Calculations on a configurationally random alloy of GdTi0.75V0.25O3 in No. 62 with r²SCAN+U yield a mean nearest neighbour distances (V–O) of 2.10 Å and a mean nearest neighbour distances (Ti–O) of 2.03 Å.
With r²SCAN, we obtain for the (110) surface of LaZn4 in Cmcm (ending in Zn over La) an outer atoms move out from slab middle (Zn) of -0.46 Å.